Simulation summary

O-modified Al(110) (6.7 O nm⁻² added to the bare surface), recoil ejection of Al from the surface, Al launched straight out along the surface normal, E_recoil = 8.683 eV, 7×Al-Al + 4×Al-O bonds, 1.75 Å under the highest atom, A = 0.90 nm², T = 0 K, one run
functional: r²SCAN molecular dynamics
elevation of Al relative to its starting height at an elapsed time of 67.09 fs: 3.56 Å
elevation of Al relative to its starting height at an elapsed time of 84.18 fs: 4.08 Å
elevation of Al relative to its starting height at an elapsed time of 99.18 fs: 4.50 Å